Task: estimate the r2SCAN+rVV10 result for calcium lanthanum sulfide (space group No. 122).
Answer: volume 23.2 Å³ per atom